Ga4AsP3 (P-43m), neutral As vacancy, 32-atom cell, from the pure elements by DFT (PBE) → defect formation enthalpy ΔHf 3.27 eV